Calculated properties

We ran PET-OMat-S (machine-learned potential) on double perovskite La2FeCoO6 in R-3, no. 148 and found that its elastic Debye temperature is 502.6 K. When a (010)-oriented surface of SrHOBr in C2/m, no. 12 (6.4 Å thick) is calculated with HISS, the ionization energy is 7.2 eV.